{"compound": "In8PAs7", "space_group": "Amm2", "method": "GW (G₀W₀@r2SCAN)", "calculated widest gap near the Fermi level [eV]": 0.256, "calculated gap between filled and empty levels [eV]": 0.256}
{"compound": "tetragonal Cu2ZnGeTe4", "space_group": "I-4, No. 82", "system": "Cl(Te) defect, 1 of 16 replaced", "method": "r2SCAN+SOC", "remark": "doubtful: it includes the strain energy of another functional's geometry", "substitution energy [eV]": -0.36}
{"compound": "HfPtSe3Te", "space_group": "Cm", "system": "sheet, 1 layer", "method": "vdW-DF2", "density of states within about 0.2 eV of the Fermi level [states/eV per atom]": 0.236}
{"compound": "Li2Ba2PSb", "space_group": "P-6m2", "system": "(11-20) surface, 9.4 Å film", "method": "PBEsol", "electron affinity [eV]": 2.27}
{"compound": "CaCu4Zn2", "system": "(101) surface slab, slab thickness of about 8 Å, indexed in the ordered cell, Cu atoms nearest the surface replaced with Mn", "method": "r²SCAN", "work function [eV]": 3.95}
{"compound": "rhombohedral Pb4S2SeTe", "space_group": "R-3m, No. 166", "method": "DD-RSH-CAM", "calculated widest gap near the Fermi level [eV]": 0.694, "calculated gap between filled and empty levels [eV]": 0.694}
{"compound": "cubic RuPdZnGa", "space_group": "F-43m, No. 216", "method": "PET-MAD-S 1.6 (machine-learned potential)", "shear modulus (Hill average) [GPa]": 89.63, "Young's modulus (Hill average) [GPa]": 231.2, "elastic constant C11 [GPa]": 288.7, "elastic constant C12 [GPa]": 131.0, "elastic constant C44 [GPa]": 97.63, "Poisson's ratio (Hill average)": 0.290}
{"compound": "trigonal SrBi2O6", "space_group": "P-31m, No. 162", "system": "Ru(Bi) defect, 25% Ru-doped", "method": "PBEsol", "net spin moment of the cell [μB]": 1, "largest spin moment on one atom [μB]": 0.610}
{"compound": "trigonal In5GaSe6", "space_group": "P3m1, No. 156", "system": "Pb(In) defect (site 2 of 5), 1 of 20 replaced", "method": "r2SCAN+rVV10", "remark": "doubtful: the moment doesn't fit the electron count, so bands are partly filled on this k-mesh", "net spin moment of the cell [μB]": 0.556, "largest spin moment on one atom [μB]": 0.084}
{"compound": "cubic GdHg", "space_group": "Pm-3m, No. 221", "system": "(110) slab, 15.7 Å thick", "method": "HSE06", "calculated band gap [eV]": 0.00}
{"compound": "tetragonal Ti4TaN4", "space_group": "I4/m, No. 87", "system": "(100) slab, 6.6 Å thick", "method": "r2SCAN+D3(BJ)-ATM+SOC", "remark": "doubtful: it includes the strain energy of another functional's geometry", "surface energy [J/m²]": 2.74}
{"compound": "Au5Ag2Al", "space_group": "Pbam", "method": "EAM (force field)", "volume [Å³ per atom]": 16.8}